First-principles data

According to SevenNet-0 (machine-learned potential), a neutral Ge vacancy in Ti₆GeSi₂ [No. 157] (relative to the pure elements, supercell of 54 atoms) has a formation energy of 2.15 eV.

According to HSE06 hybrid DFT, the (101) Ga₄CuPt surface [No. 123] (slab thickness = 13.5 Å) has a calculated bandgap of 0.00 eV.

According to GGA-PBEsol, a neutral Cu antisite on the In site in InBiCu₂Se₄ [No. 121] (relative to the pure elements, supercell of 32 atoms) has a formation energy of 1.19 eV.

According to r2SCAN meta-GGA, a film with its surfaces parallel to the (110) planes of RhMnTe (ca. 11 Å thick, in the ordered crystal's own setting, outermost Mn sites occupied by Ni) has a magnetic moment of 0.81 μB per atom.